{"compound": "LaAc2Bi3Te2", "space_group": "I4/mmm", "system": "wavelength: 633, thickness: 10", "method": "GGA-PBEsol", "minimum ħω_p over polarizations [eV]": 1.41, "power reflection coefficient at 633 nm [%]": 37, "plasmonic figure of merit −ε′/ε″ at 633 nm": 0.00, "CIE 1976 lightness (L*)": 70, "color coordinate a*": -5, "CIE b*": -1}